Calculated properties

SevenNet-0 (machine-learned potential) gives TaNbN [P3m1] an enthalpy of formation of -0.83 eV/atom. PET-OMat-S (machine-learned potential) gives PdTeSe [C2/m] an enthalpy of formation of -0.32 eV/atom. DFT-PBE gives Na$_2$BiSbO$_6$ [R3] an enthalpy of formation of -1.41 eV/atom. DFT-r2SCAN predicts that Pb$_{10}$ZnCdTe$_{12}$ [C2/m] has an enthalpy of formation of -0.45 eV/atom. DFT-PBEsol predicts that In$_9$AlGa$_2$N$_{12}$ [P31m] has an enthalpy of formation of -0.20 eV/atom. DFT (LDA) gives a two-dimensional (2D) nanosheet of BiSb$_3$Se$_6$ [Cm] (1 layer) (remark: doubtful: it includes the strain energy of another functional's geometry) an enthalpy of formation of -0.22 eV/atom. MACE-MPA-0 (machine-learned potential) predicts that Ta$_2$NbGe$_6$ [C222] has an enthalpy of formation of -0.28 eV/atom. DFT-r2SCAN gives ZrHfGeSiO8 [Pmmm] an enthalpy of formation of -2.80 eV/atom. rev-vdW-DF2 gives a two-dimensional (2D) nanosheet of In$_2$Sb$_6$Se$_6$TeS$_5$ (remark: doubtful: it includes the strain energy of another functional's geometry) an enthalpy of formation of -0.25 eV/atom. DFT-PBEsol predicts that GaAlSbP [Cm] has an enthalpy of formation of -0.24 eV/atom. PBE+D3 predicts that LiAgCO$_3$ [P2$_1$] (remark: doubtful: it includes the strain energy of another functional's geometry) has an enthalpy of formation of -1.32 eV/atom. rSCAN gives β-magnesium chloride [P$\bar{3}$m1] (remark: doubtful: it includes the strain energy of another functional's geometry) an enthalpy of formation of -2.15 eV/atom. In experiments on MgCl2 (R-3m), the formation enthalpy is -641.83 kJ/mol, or -2.2174 eV/atom (298 K).